Simulation summary

Formula	Symmetry	Functional	Remark	Net moment [μB per atom]
CaRh₂Sb₂	P4/nmm	r2SCAN meta-GGA	the magnetic order is undecided	0.00
CaY₃Te₄	Pm-3m	DFT (PBEsol)	-	0.00
MnHg₂In₄Pb₂	P2/m	r2SCAN meta-GGA	-	0.00
AgAuInAlTe₄	I-4	r2SCAN+rVV10	-	0.00